Computed values

Task: estimate the r2SCAN result for PbPdTi(1 0 1) (space group P-4, #81) (remark: perhaps lowered by a distortion).
Answer: surface energy 1.33 J/m2

Q: What does r2SCAN+rVV10 give for Al2SbAs (space group P-4m2)?
A: The volume is 25.8 Å³/atom.

Q: What does r2SCAN+rVV10 give for CaO2F16P2 (space group P-1, #2)?
A: The bulk modulus is 11 GPa.

Task: estimate the r2SCAN+rVV10 result for Ag3NaSi2O6 (space group Pca2_1, #29).
Answer: calculated band gap 1.43 eV

Q: What does r2SCAN give for Sn5CuCo4Nb3Zr2 (space group I-4m2, #119)?
A: The calculated least direct gap is 0.72 eV.

Task: estimate the r2SCAN result for InCaB3O7 (space group Cmm2, #35).
Answer: magnetic moment 0.00 μB/atom

Task: estimate the isotropic Eliashberg theory in PBEsol result for TiNb4O5 (space group P4/mmm).
Answer: superconducting temperature by isotropic Eliashberg theory 0.5 K

Task: estimate the HSE06 result for NiSiO3 (space group C2/c, #15).
Answer: free path beyond which half of the heat is carried at 300 K by the Boltzmann equation in HSE06 12.4 nm and share of the heat-carrying phonons' scattering that is by four-phonon collisions at 300 K by the Boltzmann equation in HSE06 13.9 %

Task: estimate the r2SCAN result for SnW2O8 (space group P2/c).
Answer: electronic permittivity by r2SCAN 4.35

Q: What does r2SCAN+rVV10 give for SnMg2S4 (space group Cmmm, #65)?
A: The density is 3.48 g/cm³, the energy above competing phases is -4 meV/atom and the cohesive energy is 3.95 eV/atom.
Experiment gives SnMg2S4 (orthorhombic, Pnma) a density of 3.237 g/cm³ (single crystal, calculated from X-ray cell).

Q: What does r2SCAN give for CoCu7Ga8Al8 (space group F-43m)?
A: The redness a* less yellowness b* is 13.

Q: What does vdW-DF3-opt2 give for Cs2Cl (space group P4/mmm, #123)?
A: The formation energy is -1.41 eV/atom.